Simulation summary

r²SCAN run on Y2AuAlO5 (P-6m2) finished: splitting between the lowest and next conduction bands at the conduction band minimum = 1.34 eV, smallest energy separation to the next band among states near the valence band maximum = 0.61 eV, hole effective mass in the lightest direction = 0.80 mₑ, energy separation between the VBM and the opposite-spin valence band edge = 0.00 eV, energy separation between the highest and second-highest valence bands at the VBM k-point = 0.80 eV
r²SCAN+rVV10 run on Pb₃Zr₂TiO₉ (P3m1) finished: splitting between the lowest and next conduction bands at the conduction band minimum = 0.00 eV, smallest energy separation to the next band among states near the valence band maximum = 0.42 eV, hole effective mass in the lightest direction = 0.72 mₑ, m_h* along the heaviest direction = 0.88 mₑ, energy separation between the VBM and the opposite-spin valence band edge = 0.00 eV, energy separation between the highest and second-highest valence bands at the VBM k-point = 0.72 eV
r²SCAN+rVV10 run on RbKNa₂Bi₂Si₂O₇(CO₃)₂ (P1) finished: splitting between the lowest and next conduction bands at the conduction band minimum = 0.46 eV, smallest energy separation to the next band among states near the valence band maximum = 0.00 eV, hole effective mass in the lightest direction = 8.84 mₑ, m_h* along the heaviest direction = 48.4 mₑ, energy separation between the VBM and the opposite-spin valence band edge = 0.00 eV, energy separation between the highest and second-highest valence bands at the VBM k-point = 0.06 eV
r²SCAN run on ZnBe₂S₃ (Cmc2₁) finished: splitting between the lowest and next conduction bands at the conduction band minimum = 1.18 eV, smallest energy separation to the next band among states near the valence band maximum = 0.00 eV, hole effective mass in the lightest direction = 0.85 mₑ, m_h* along the heaviest direction = 1.49 mₑ, energy separation between the VBM and the opposite-spin valence band edge = 0.00 eV, energy separation between the highest and second-highest valence bands at the VBM k-point = 0.00 eV